Calculations on Ba2CaO6W in I4/m, No. 87 with r2SCAN meta-GGA yield a density of 6.66 g/cm³, an energy above competing phases of -69 meV/atom and a cohesive energy of 6.19 eV/atom.